First-principles data

## monoclinic Ba7PbW16O48 (C2/m)
DFT-PBEsol results
volume: 14.8 Å^3/atom